MACE-MPA-0 (machine-learned potential) run on Au2Pd2Ca7 [Imm2, no. 44] finished: formation energy per atom = -0.6 eV/atom